Simulation summary

t-Hf0.5Zr0.5O2:Al (P42/nmc) with 6.25% Al on the cation sublattice and 1.56% charge-compensating V_O on the O sublattice, lattice-matched to the polar phase's (111) plane under -1% biaxial strain, own minimum-energy orientation, cation disorder from a single Hf15Zr15Al2O63 SQS | GGA-PBEsol (remark: the same calculation in r2SCAN+rVV10 missed its lab check; the tetragonal cell is distorted, and is tetragonal only on average) | mean static permittivity (at fixed strain): 38.6 | static permittivity normal to the film (at fixed strain, with its fourfold axis at about 55° to the film's normal): 41.1 | lowest principal static permittivity (at fixed strain): 20.7 | middle principal static permittivity (at fixed strain): 46.3 | highest principal static permittivity (at fixed strain): 48.8
detachment of CH3NC(CH3)NCH2 from the Ir adatom of Ir(CH3NC(CH3)NCH2)* on Ir(111), with CH3NC(CH3)NCH2 remaining on the surface | harmonic transition-state theory on optB88-vdW//rev-vdW-DF2 (remark: the same calculation in rev-vdW-DF2 missed its lab check on barriers) | log10 of the forward rate constant in s⁻¹ (200 °C): 2.9 | log10 of the forward rate constant in s⁻¹ (300 °C): 4.4 | log10 of the forward rate constant in s⁻¹ (400 °C): 5.5 | log10 of the backward rate constant in s⁻¹ (300 °C, per site at unit coverages): 5.7
pre-reaction adduct in the vapor-phase ligand substitution PtCl2(CO)2 + SiH3N(CH3)2 → Pt(N(CH3)2)Cl(CO)2 + SiH3Cl, in the singlet electronic state | ωB97X-D3(BJ) | Pt-Cl distance (bond that the reaction breaks): 2.29 Å | Pt-Cl Mayer bond order (bond that the reaction breaks): 0.80 | Si-N distance (bond that the reaction breaks): 1.72 Å | Si-N Mayer bond order (bond that the reaction breaks): 1.06 | Pt-N distance (bond that the reaction forms): 3.04 Å | Pt-N Mayer bond order (bond that the reaction forms): 0.00
gas-phase dissociative electron attachment e⁻ + SnMe3(NHMe) → SnMe3 + NHMe⁻ | r2SCAN-D4//ωB97X-D3(BJ) (remark: not checked against measurements) | thermochemical threshold energy at 0 K: 2.44 eV
NH2- and NH-covered beta-phase Si3N4(0001) (6.0 and 6.0 per nm², respectively), Ta atom (in Cl4H5HfN3Ta; bonded to 2 N and 4 Cl) of the adsorbed product of the step Hf-N-H* + TaCl5 → Hf-N-TaCl4* + HCl (earlier: HfCl4 binds at N-H and loses Cl as HCl, then NH3 replaces the grafted group's Cl with NH2, releasing HCl (three times)), adsorbed at a surface density of 0.67 × 10¹⁴ per cm² | HSE06 ΔSCF on r2SCAN+rVV10 geometries (remark: its lab check passed, but had no case like this; its calibration, in a metal, may not carry over; the product may have lower forms; less sure for a transition metal in a compound) | core-level Ta 4f7/2 binding energy (from the vacuum level of the adsorbate-free surface, calibrated to one measured line): 29.42 eV
Sc-doped polar orthorhombic Hf0.5Zr0.5O2 (Pca2₁) with Sc on 6.25% of cation sites and charge-compensating vacancies on 1.56% of O sites, (001) thin film, in-plane biaxial strain -2%, one Hf15Zr15Sc2O63 quasirandom supercell, homogeneous ferroelectric switching along the polar/spacer layer-exchange path | r2SCAN+rVV10 (remark: this method missed its lab check; real films switch at far lower fields) | intrinsic coercive field from the path's steepest slope (forward): 11.7 MV/cm | intrinsic coercive field from the path's steepest slope (backward): 11.1 MV/cm
dissociative attachment process e + PdO2 → O + PdO⁻ in the gas phase | PBE0-D3(BJ)//ωB97X-D3(BJ) (remark: not checked against measurements; a ground state's spin is unsure) | thermochemical threshold energy at 0 K: 1.07 eV
α-Al2O3 [R-3c], interstitial As | r2SCAN with HSE06 band edges (remark: a lower state may be missing; the host's gap may be too narrow) | transition level above valence band (+1/-1): 5.80 eV | transition level below conduction band (+1/-1): 2.30 eV
amorphous SiO2 with a methylated surface, used as a model of SiOCH, having 2.8 Si-CH3 and 1.4 OH per square nanometer, reaction O-[C3H9Si]* + Ta(NtBu)(NMe2)3 → O-Ta(NtBu)(NMe2)2* + [C3H9Si]NMe2 (Ta(NtBu)(NMe2)3 = (tert-butylimido)tris(dimethylamido)tantalum) at a full inhibitor layer of (dimethylamino)trimethylsilane (bound by SiMe3(NMe2) + H* → SiC3H9* + C2H7N; 0.7 per nm²), in-plane cell area 1.45 nm², pressure of the gas 10 Pa | transition-state theory on rev-vdW-DF2//r2SCAN+rVV10 (remark: not checked against measurements; from a constrained structure, not a true saddle; one patch of a glass that a learned potential made; the slab may have a lower form; with estimated vibrations) | log10 of the rate constant of the reaction from the adsorbed state in s⁻¹ (250 °C): -5.7
single Cu adatom at an A-type step on Cu(111) with Zn in every other edge site | RPBE (remark: the added element's arrangement is assumed) | energy at the step's foot relative to the terrace: -0.504 eV
fluorinated monoclinic HfO2(-111), with 18.3 F per nm², reaction Hf(CO)* + 4 F* → Hf vacancy + HfF4(CO)(g) at a top Hf atom (originally bonded to already come out onto the surface, 6.3 Å from its site, and has 6 F), in a rebuilt form of the surface, 1.31 nm² cell | rev-vdW-DF2//r2SCAN+rVV10 (remark: not checked against measurements; a state may be metastable; the surface has many rebuilt forms, and lower ones may exist; the surface is metastable, as it has a lower form) | desorption energy of the etch product: 1.98 eV
pristine TiN(100), reaction [C6H13S]* + MoCl5 → Cl* + [C6H13S]MoCl4 at a full inhibitor layer of hexanethiol (bound by HexSH → C6H13S* + ½ H2; 5.6 per nm²), 1.78 nm² of surface per supercell | r2SCAN+rVV10 (remark: not checked against measurements) | reaction energy (from the separated reactants to the separated products): 0.58 eV
CH2-bridged OSG (SiCOH) with CH2 at 25% of the bridging sites (modeled as Si32C16O48H32), reaction Si-O + NH3 → Si-NH2 + H-O of one molecule with one Si-O bond, at one 1.62 Å bond picked for a low product, with the attacked Si bonded to 4 O, and the leaving O to 2 Si at an angle of 131° to the bond, with the molecule beside it, before it reacts | r2SCAN+rVV10 (remark: the glass is a bond-switching model) | distance from the attacked Si to the leaving O: 1.62 Å | distance from the attacked Si to the molecule's N: 5.53 Å | distance from the molecule's N to the transferred H: 1.02 Å | distance from the leaving O to the transferred H: 5.96 Å
interstitial C at the Σ5 (310)[001] symmetric tilt grain boundary in CsCl-type NiAl, 1.29 solute atoms per nm² | r2SCAN + Landauer transport (remark: this method missed its lab check on pure metals' clean boundaries) | specific resistance added to the clean boundary's: 0.144 fΩ m² | specific resistance: 0.718 fΩ m² | mean electron reflection probability: 41.8 % | Landauer conductance per area: 0.5823 ×10¹⁵ S/m²
Re3Ge7 [Cmcm], r²SCAN geometry, a < b < c setting | r2SCAN + spin-orbit coupling | product ρλ of resistivity and mean free path (constant mean free path, along a): 37.1 ×10⁻¹⁶ Ω m² | product ρλ of resistivity and mean free path (constant mean free path, along b): 138 ×10⁻¹⁶ Ω m² | product ρλ of resistivity and mean free path (constant mean free path, along c): 180 ×10⁻¹⁶ Ω m² | product ρλ of resistivity and mean free path (constant mean free path, from the conductivity's mean over directions): 75.5 ×10⁻¹⁶ Ω m²
gaseous TaOF⁻, doublet, anion of: fluorooxotantalum | ωB97X-D3(BJ) | Hirshfeld charge on the Ta atom: -0.14 e | Hirshfeld charge on the O atom: -0.52 e | Hirshfeld charge on the F atom: -0.33 e | Hirshfeld spin population on the Ta atom: 0.99 | Hirshfeld spin population on the O atom: -0.01 | Hirshfeld spin population on the F atom: 0.02